Relaxed structures from a DFT study of interstitial Li at the P core of the 30° Shockley partial in InP (F-43m)

They can include metastable forms and reference structures, such as a clean host or a free molecule. Learned potentials proposed many of the starting structures, and made any amorphous part.

The defect in the dipole's cell (In288LiP288, net moment 1 μB), relaxed in r2SCAN:
577
Lattice="22.3452 -20.4671 0.9988 21.172 20.4671 -0.9253 0 0 16.707" pbc="T T T"
P 13.012 9.789 -0.403
In 27.553 7.237 -0.254
P 27.526 9.791 -0.255
In 15.44 10.627 -0.274
In 29.92 10.676 -0.343
P 15.471 13.191 -0.251
P 17.897 6.383 -0.225
P 25.151 6.38 -0.192
In 20.314 7.226 -0.189
P 20.292 9.783 -0.205
In 22.705 10.635 -0.2
P 22.714 13.192 -0.161
In 17.897 14.038 -0.171
In 25.124 14.053 -0.197
In 25.218 3.826 -0.133
P 17.968 16.597 -0.078
P 25.173 16.608 -0.113
In 20.395 17.465 -0.051
In 15.719 0.432 0.021
In 22.945 0.417 0.028
P 13.313 -0.419 0.114
In 28.002 -2.988 0.24
In 13.49 -2.989 0.266
P 30.532 -7.235 0.396
P 11.088 -3.843 0.435
P 32.972 -3.748 0.375
In 11.141 -6.397 0.453
In 32.95 -6.337 0.488
P 8.74 -7.25 0.62
In 6.406 -2.971 0.757
In 35.415 -2.967 0.84
P 6.542 -0.419 0.928
In 4.171 0.438 0.973
P 42.946 -0.444 1.116
In 40.564 0.428 1.171
P 35.654 -0.42 1.267
P 4.425 2.99 1.251
In 6.879 3.811 1.322
P 6.932 6.378 1.43
In 35.964 3.911 1.509
P 35.981 6.451 1.552
In 9.368 7.195 1.618
P 11.893 2.943 1.749
P 33.548 3.154 1.718
In 31.147 7.307 1.7
P 31.134 9.849 1.729
In 11.799 10.662 1.667
P 14.251 6.389 1.77
P 28.766 6.4 1.83
P 16.661 9.789 1.825
In 26.314 10.633 1.841
In 14.3 3.83 1.857
In 28.813 3.846 1.887
P 21.527 6.375 1.906
In 16.674 7.229 1.853
In 23.936 7.226 1.895
P 23.907 9.78 1.885
In 19.081 10.634 1.882
P 19.101 13.193 1.919
P 26.307 13.184 1.882
In 21.519 14.049 1.936
P 19.183 2.975 1.955
P 26.427 2.972 1.961
In 21.594 3.82 1.97
P 21.582 16.606 2.029
In 24 17.478 1.997
P 31.308 -0.452 2.054
P 16.905 -0.424 2.144
P 24.183 -0.443 2.112
In 19.314 0.422 2.112
In 26.576 0.42 2.078
P 9.89 -0.556 2.204
In 33.546 0.676 2.155
P 19.536 -17.481 2.295
In 21.948 -16.619 2.254
P 22.014 -14.06 2.338
In 24.432 -13.211 2.349
In 22.001 -6.392 2.339
P 21.934 -3.838 2.26
In 17.074 -2.976 2.28
In 24.346 -2.995 2.272
In 12.165 0.445 2.298
In 17.216 -13.182 2.392
P 24.452 -10.651 2.376
P 17.21 -10.632 2.419
In 19.62 -9.789 2.373
In 26.875 -9.813 2.423
P 26.864 -7.25 2.389
P 19.59 -7.235 2.351
In 14.741 -6.381 2.428
P 14.674 -3.825 2.373
P 29.242 -3.838 2.363
In 31.666 -2.982 2.416
In 12.366 -9.768 2.537
In 29.285 -6.403 2.464
P 31.732 -10.691 2.566
P 12.332 -7.212 2.555
P 34.167 -7.226 2.603
In 9.926 -3.01 2.624
In 7.535 -6.429 2.73
In 36.603 -6.414 2.827
P 7.548 -3.892 2.818
P 36.662 -3.849 2.913
In 39.112 -3.019 3.015
P 3.009 -0.429 3.084
In 7.79 0.454 3.055
P 39.365 -0.466 3.24
In 0.615 0.432 3.152
In 37.001 0.406 3.326
P 8.099 2.978 3.443
P 37.118 2.973 3.561
In 34.778 7.293 3.648
P 10.583 6.318 3.741
In 10.568 3.731 3.765
In 32.346 4.011 3.806
P 32.349 6.529 3.793
In 13.001 7.209 3.84
P 13.01 9.786 3.777
In 29.926 10.662 3.836
In 27.553 7.245 3.921
P 27.526 9.795 3.922
In 15.435 10.632 3.904
P 15.461 13.199 3.929
P 15.539 2.97 3.975
P 30.018 2.988 3.972
In 17.958 3.821 4.031
In 25.213 3.826 4.042
P 17.895 6.378 3.954
P 25.153 6.381 3.982
In 20.312 7.224 3.99
P 20.291 9.781 3.972
In 22.704 10.634 3.978
P 22.716 13.192 4.018
In 17.889 14.039 4.009
In 25.126 14.052 3.985
In 30.097 0.424 4.133
P 22.816 2.969 4.065
P 17.952 16.599 4.11
P 25.173 16.61 4.075
In 20.378 17.466 4.125
P 27.734 -0.456 4.203
P 20.572 -0.436 4.187
In 22.966 0.417 4.182
P 23.14 -17.476 4.34
In 25.567 -16.621 4.343
In 20.713 -2.988 4.336
In 15.713 0.424 4.251
In 18.346 -16.618 4.394
P 25.636 -14.06 4.44
In 20.811 -13.206 4.431
P 23.216 -7.244 4.434
In 18.376 -6.39 4.436
P 18.311 -3.837 4.357
P 25.572 -3.85 4.379
In 27.988 -3.002 4.426
P 13.312 -0.436 4.414
P 18.399 -14.06 4.468
In 28.064 -13.221 4.509
P 28.094 -10.654 4.525
P 20.822 -10.648 4.459
In 16.003 -9.789 4.512
In 23.237 -9.802 4.46
P 15.972 -7.24 4.494
In 25.634 -6.408 4.466
In 13.483 -2.986 4.478
P 13.596 -10.633 4.591
In 30.521 -9.81 4.635
P 30.531 -7.232 4.574
P 32.985 -3.755 4.559
In 11.133 -6.388 4.678
In 32.953 -6.345 4.667
P 11.093 -3.829 4.729
P 8.74 -7.261 4.804
In 6.415 -3.002 4.938
In 35.443 -3.001 5.003
P 6.625 -0.443 5.139
In 4.225 0.435 5.188
P 42.894 -0.44 5.286
In 33.545 0.67 5.308
P 35.782 -0.466 5.411
In 40.507 0.43 5.364
P 4.428 2.991 5.437
In 6.866 3.838 5.517
P 6.926 6.397 5.615
In 35.971 3.908 5.659
P 35.981 6.447 5.719
In 9.364 7.204 5.799
In 11.798 10.664 5.846
P 11.838 2.879 5.93
P 33.562 3.133 5.85
P 14.232 6.353 5.948
In 31.138 7.303 5.906
P 31.134 9.839 5.914
In 14.271 3.783 6.033
In 28.798 3.847 6.047
P 28.757 6.398 6.005
In 16.657 7.211 6.029
P 16.651 9.775 5.999
In 26.315 10.627 6.021
P 19.203 2.976 6.128
P 26.415 2.969 6.135
In 21.609 3.824 6.148
P 21.534 6.378 6.082
In 23.942 7.226 6.072
P 23.908 9.779 6.063
In 19.073 10.623 6.057
P 19.096 13.183 6.093
P 26.305 13.178 6.064
In 21.511 14.043 6.111
P 31.427 -0.408 6.198
P 21.566 16.6 6.201
In 23.978 17.476 6.175
P 17.015 -0.442 6.287
P 24.154 -0.449 6.293
In 19.395 0.427 6.273
In 26.536 0.417 6.277
In 21.936 -16.617 6.433
P 21.93 -3.841 6.436
In 17.118 -2.994 6.449
P 19.52 -17.479 6.476
P 22.006 -14.058 6.516
In 24.425 -13.206 6.526
In 19.618 -9.792 6.549
P 19.587 -7.238 6.526
In 21.998 -6.396 6.515
P 14.734 -3.87 6.523
P 29.256 -3.823 6.54
In 24.34 -2.999 6.45
In 17.216 -13.185 6.566
P 17.208 -10.635 6.594
P 24.45 -10.646 6.553
In 26.874 -9.807 6.606
P 26.867 -7.243 6.568
In 14.771 -6.419 6.595
In 29.29 -6.391 6.644
In 31.681 -2.947 6.589
In 12.101 0.387 6.556
P 31.73 -10.685 6.745
In 12.387 -9.842 6.697
P 12.382 -7.306 6.694
P 34.164 -7.226 6.785
In 7.535 -6.446 6.914
In 9.936 -3.107 6.916
In 36.596 -6.404 7.012
P 7.532 -3.903 7.019
P 36.64 -3.838 7.116
In 39.084 -2.997 7.197
P 2.967 -0.43 7.238
In 0.585 0.437 7.301
In 7.663 0.437 7.32
P 39.269 -0.438 7.429
In 36.884 0.467 7.572
P 8.087 2.962 7.616
P 9.933 -0.637 7.763
P 37.09 3.016 7.751
In 34.774 7.257 7.833
P 10.577 6.315 7.915
In 10.563 3.73 7.954
In 32.349 3.904 7.971
P 32.358 6.45 7.959
In 12.997 7.206 8.015
P 13.007 9.783 7.953
In 29.916 10.645 8.017
P 15.564 2.971 8.141
P 29.99 2.998 8.136
P 17.901 6.386 8.128
In 27.551 7.227 8.106
P 20.289 9.782 8.149
P 27.52 9.778 8.101
In 15.434 10.627 8.078
P 15.463 13.192 8.101
P 22.823 2.968 8.247
In 17.976 3.832 8.199
In 25.222 3.823 8.227
P 25.15 6.376 8.162
In 20.318 7.227 8.165
In 22.702 10.631 8.155
P 22.704 13.186 8.195
In 17.888 14.038 8.18
In 25.112 14.04 8.163
In 30.156 0.456 8.25
P 17.949 16.598 8.271
P 25.134 16.593 8.252
In 20.372 17.467 8.298
P 20.58 -0.436 8.385
P 27.774 -0.443 8.353
In 15.87 0.436 8.373
In 22.971 0.416 8.379
P 23.13 -17.474 8.515
In 25.557 -16.615 8.524
P 18.323 -3.844 8.544
In 20.722 -2.989 8.518
P 13.538 -0.494 8.468
In 18.33 -16.613 8.576
P 18.392 -14.055 8.649
P 25.63 -14.056 8.616
In 20.804 -13.203 8.61
P 20.819 -10.645 8.638
In 23.234 -9.8 8.639
P 23.215 -7.241 8.612
In 18.38 -6.397 8.618
In 25.634 -6.403 8.643
P 25.574 -3.844 8.555
In 13.559 -3.048 8.628
In 27.99 -2.989 8.599
In 28.061 -13.224 8.7
P 28.092 -10.657 8.707
In 16 -9.807 8.694
P 15.979 -7.256 8.68
P 32.976 -3.75 8.736
P 13.597 -10.667 8.778
In 30.518 -9.807 8.813
P 30.529 -7.232 8.753
In 11.187 -6.578 8.819
In 32.948 -6.335 8.845
P 11.24 -4.068 8.831
P 8.745 -7.284 8.981
In 6.357 -3 9.12
In 35.416 -2.932 9.2
P 6.408 -0.446 9.329
In 4.07 0.459 9.38
P 42.9 -0.439 9.45
In 40.517 0.43 9.507
P 35.608 -0.394 9.613
P 4.408 2.999 9.619
In 6.872 3.804 9.71
P 6.926 6.371 9.799
In 35.928 3.892 9.874
P 35.974 6.438 9.916
P 9.988 -0.654 10.017
P 33.524 3.123 10.048
In 9.361 7.199 9.978
In 11.795 10.665 10.022
P 11.901 2.911 10.076
P 14.25 6.377 10.119
In 31.148 7.279 10.06
P 31.139 9.819 10.083
In 14.31 3.816 10.198
P 28.765 6.381 10.186
In 16.672 7.226 10.205
P 16.656 9.786 10.176
P 23.911 9.782 10.239
In 19.076 10.631 10.235
In 26.319 10.632 10.197
P 26.316 13.184 10.234
P 19.203 2.978 10.305
P 26.43 2.966 10.319
In 21.61 3.826 10.325
In 28.823 3.826 10.257
P 21.535 6.38 10.259
In 23.944 7.227 10.252
P 19.089 13.19 10.271
In 21.505 14.044 10.29
P 31.265 -0.459 10.352
In 26.576 0.413 10.443
P 21.549 16.6 10.38
In 23.958 17.472 10.354
P 17.018 -0.437 10.491
P 24.182 -0.445 10.477
In 12.266 0.391 10.469
In 19.398 0.429 10.472
P 19.515 -17.481 10.649
In 21.928 -16.615 10.61
P 21.935 -3.838 10.621
In 17.13 -2.99 10.632
In 24.345 -2.996 10.63
P 22.002 -14.058 10.692
In 24.421 -13.209 10.706
P 24.444 -10.65 10.731
In 19.615 -9.793 10.731
P 26.856 -7.253 10.746
P 19.589 -7.238 10.712
In 21.999 -6.394 10.696
P 14.75 -3.874 10.722
P 29.23 -3.845 10.717
In 33.507 0.658 10.685
In 17.206 -13.19 10.752
P 17.206 -10.638 10.78
In 26.868 -9.814 10.787
In 14.777 -6.425 10.778
In 29.277 -6.405 10.822
In 9.984 -3.124 10.821
In 31.647 -2.963 10.758
P 31.728 -10.689 10.92
In 12.396 -9.871 10.893
P 12.4 -7.34 10.902
P 34.163 -7.224 10.959
In 7.546 -6.425 11.082
In 36.597 -6.405 11.18
P 7.569 -3.879 11.159
P 36.655 -3.842 11.269
In 7.847 0.362 11.318
In 39.103 -3.012 11.371
P 2.905 -0.437 11.447
In 0.535 0.44 11.504
P 39.355 -0.462 11.592
In 36.973 0.375 11.691
P 8.154 2.899 11.773
P 37.097 2.957 11.922
In 34.779 7.28 12.023
In 10.605 3.723 12.108
P 10.589 6.311 12.081
P 13.01 9.787 12.128
In 32.382 3.989 12.167
P 32.352 6.514 12.154
In 13.004 7.211 12.187
In 29.927 10.646 12.185
P 15.557 2.977 12.317
P 30.042 2.966 12.328
P 17.901 6.384 12.304
P 25.156 6.376 12.338
In 20.317 7.227 12.341
In 27.559 7.234 12.278
P 20.292 9.784 12.324
P 27.526 9.785 12.275
In 15.435 10.634 12.255
In 22.705 10.635 12.33
P 15.458 13.199 12.279
In 25.122 14.051 12.331
P 22.822 2.969 12.425
In 17.972 3.828 12.376
In 25.221 3.821 12.401
P 22.713 13.191 12.366
In 17.884 14.04 12.364
P 25.163 16.605 12.41
In 15.774 0.431 12.536
In 30.125 0.389 12.484
P 17.944 16.599 12.464
In 20.368 17.465 12.485
P 13.401 -0.462 12.592
P 27.741 -0.456 12.565
P 20.584 -0.433 12.578
In 22.98 0.417 12.56
P 23.121 -17.472 12.693
In 25.551 -16.613 12.71
P 18.322 -3.836 12.734
P 25.567 -3.849 12.738
In 20.723 -2.985 12.703
In 18.317 -16.625 12.75
P 18.391 -14.064 12.827
P 25.629 -14.055 12.796
In 20.801 -13.207 12.788
P 20.816 -10.648 12.818
In 23.231 -9.802 12.817
P 23.211 -7.244 12.793
In 18.381 -6.389 12.802
In 25.63 -6.406 12.823
In 13.518 -3.014 12.784
In 27.983 -3 12.781
In 28.064 -13.232 12.88
P 28.095 -10.663 12.883
In 16.003 -9.793 12.879
P 15.978 -7.243 12.872
P 30.533 -7.232 12.927
P 11.16 -3.947 12.91
P 32.987 -3.737 12.903
P 13.602 -10.648 12.985
In 30.521 -9.809 12.991
In 11.165 -6.483 12.962
In 32.951 -6.325 13.018
P 8.747 -7.277 13.149
In 6.391 -2.966 13.266
In 35.454 -2.981 13.369
P 6.572 -0.419 13.423
In 4.191 0.431 13.495
In 33.591 0.652 13.493
P 42.874 -0.442 13.659
In 40.491 0.427 13.724
P 35.831 -0.477 13.825
P 4.435 2.983 13.78
In 6.905 3.762 13.863
In 35.958 3.904 14.024
P 6.94 6.343 13.961
P 35.985 6.447 14.094
In 9.369 7.186 14.148
P 33.574 3.1 14.223
In 11.795 10.663 14.197
P 11.892 2.941 14.26
P 14.251 6.383 14.296
In 31.147 7.302 14.261
P 31.136 9.842 14.271
P 9.862 -0.643 14.388
In 14.305 3.822 14.377
In 28.821 3.836 14.394
P 21.531 6.376 14.435
P 28.766 6.392 14.362
In 16.673 7.228 14.38
In 23.94 7.224 14.424
P 16.66 9.787 14.351
P 23.907 9.777 14.415
In 19.08 10.631 14.41
In 26.313 10.625 14.371
P 19.101 13.189 14.445
P 26.3 13.175 14.408
P 19.193 2.977 14.484
P 26.43 2.969 14.495
In 21.602 3.821 14.502
In 21.517 14.047 14.463
In 23.993 17.477 14.521
P 31.48 -0.385 14.561
In 12.136 0.415 14.614
In 19.348 0.426 14.642
In 26.56 0.417 14.644
P 21.578 16.603 14.552
P 16.948 -0.427 14.659
P 24.17 -0.444 14.669
P 19.512 -17.481 14.826
In 21.925 -16.616 14.788
P 21.931 -3.837 14.805
In 17.097 -2.979 14.807
In 24.342 -2.996 14.812
P 22.004 -14.058 14.87
In 17.215 -13.182 14.927
In 24.422 -13.205 14.883
P 24.45 -10.645 14.907
In 19.617 -9.788 14.911
P 19.587 -7.234 14.894
P 26.87 -7.243 14.92
In 21.998 -6.392 14.876
P 14.703 -3.838 14.891
P 29.262 -3.823 14.89
In 31.679 -2.917 14.927
P 17.209 -10.631 14.962
In 26.874 -9.806 14.958
In 14.755 -6.393 14.954
In 29.292 -6.389 14.994
In 9.897 -3.12 14.955
P 31.731 -10.699 15.095
In 12.378 -9.801 15.072
P 12.357 -7.254 15.073
P 34.162 -7.224 15.133
In 7.527 -6.441 15.249
P 7.517 -3.905 15.329
In 36.598 -6.413 15.368
P 36.65 -3.851 15.472
In 39.091 -2.999 15.559
P 2.98 -0.431 15.578
In 7.878 0.365 15.591
In 0.599 0.436 15.657
P 39.309 -0.445 15.816
In 36.931 0.463 15.925
P 8.136 2.919 15.975
P 37.106 3.011 16.106
In 34.77 7.292 16.189
In 10.588 3.723 16.299
In 32.37 3.907 16.307
P 10.591 6.312 16.265
P 32.364 6.457 16.324
In 13.005 7.213 16.365
P 15.542 2.979 16.5
P 30.011 3.003 16.5
In 30.205 0.461 16.597
P 22.817 2.969 16.602
In 17.959 3.826 16.555
Li 10.698 -1.04 16.733
P 20.545 -0.433 16.749
P 27.816 -0.437 16.723
P 23.139 -17.474 16.86
In 18.342 -16.613 16.933
In 25.569 -16.62 16.867
P 18.295 -3.829 16.908
P 25.585 -3.84 16.911
In 20.702 -2.985 16.877
P 18.401 -14.056 17.004
P 25.637 -14.06 16.964
In 20.811 -13.203 16.966
In 28.072 -13.235 17.034
P 20.825 -10.645 16.993
In 23.24 -9.798 16.993
P 15.958 -7.228 17.045
P 23.222 -7.24 16.966
In 18.366 -6.384 16.977
In 25.64 -6.399 16.995
P 28.097 -10.665 17.051
In 15.992 -9.782 17.053
P 13.584 -10.624 17.153
In 30.522 -9.814 17.163
